orthorhombic PdCo₅ [Cmmm]
functional: r2SCAN
principal EFG component V_zz at the Pd site: 0.85 ×10²¹ V/m²
asymmetry parameter of the electric field gradient at Pd: 0.25
magnitude of e²qQ/h at the Pd site: 13.5 MHz
max. NQR freq. (Pd): 4.00 MHz

triclinic Ga₂HgTe₃S [P1]
functional: r2SCAN+rVV10
principal EFG component V_zz at the S site: -9.43 ×10²¹ V/m²
asymmetry parameter of the electric field gradient at S: 0.55
magnitude of e²qQ/h at the S site: 15.8 MHz
max. NQR freq. (S): 8.31 MHz